Calculated properties

Er2(SeO3)3 [P-1, No. 2] was studied in DFT (r2SCAN), where its formation energy from the elements equals -2.05 eV atom⁻¹. Within r2SCAN+rVV10, SnTe2 (01-13) [P-3m1, No. 164] is found to have a surface formation energy of 0.28 J/m^2. Within HSEsol, Ag16In8Al7BSe32 [I-4, No. 82] is found to have a formation energy from the elements of -0.60 eV atom⁻¹. Within DFT (r2SCAN), GaMo4S8 [F-43m] is found to have a formation energy from the elements of -0.93 eV atom⁻¹. Within DFT (r2SCAN), KIn2Bi3 (101) [P-421m, No. 113] is found to have a molecular H2O adsorption energy (DFT, r2SCAN) of -0.56 eV. monoclinic Ga2O3 (100) was studied in band alignment (HSE06, as a correction to r2SCAN), where its ΔEc vs cubic SiC (HSE06) equals 0.45 eV, its Ev(cubic SiC) − Ev at the HSE06 level equals 1.49 eV and its HSE06 barrier height min(Φe, Φh) from SiC (cubic) for the most stable surface orientation equals 0.45 eV. Within DFT (r2SCAN), Al2CTe [I-42d, No. 122] is found to have a mean atomic volume of 18.7 Å³ per atom. Within DD-r2SCANH with spin-orbit coupling, Cs2Mo4O13 [P-1, No. 2] is found to have a difference between the lowest direct and fundamental band gaps (E_dir − Eg) in DD-r2SCANH of 0.01 eV. Within r2SCAN+rVV10, InGa2As3 [Cc, No. 9] is found to have a K0 of 69 GPa. Within DFT (r2SCAN), Cu2In2SeS3 [C2, No. 5] is found to have a crystallographic density Dx of 5.02 g cm⁻³, a formation energy ΔEcp relative to the most competing phases of 3 meV/atom and an E_coh of 3.61 eV atom⁻¹. Pt17WO36 [P-3m1, No. 164] was studied in optB86b-vdW, where its formation energy from the elements equals -0.63 eV atom⁻¹. Within DFT (r2SCAN), full-Heusler Ni2ZrIn (110) (remark: on (110), with the saddle 0.40 eV below the gas) is found to have a ΔE‡_diss from NH3(g) (r²SCAN) of 0.00 eV.